Compound; Case; Theory; Remark; Computed band gap (counting any defect levels) [eV]
layered hexagonal (held flat) AlN with Ca on 25% of the cation sites and Hf on 25% of the cation sites; stress-free, one quasi-random Al24Ca12Hf12N48 cell; HSE06 on r2SCAN+rVV10 geometries; this method missed its lab check; 2.03
HfO₂ with the monoclinic P21/c structure and dual cation substitution by Ga (9.38%) and P (9.38%); fully relaxed, single Hf₂₆Ga₃P₃O₆₄ SQS; HSE06; not checked against measurements; 5.54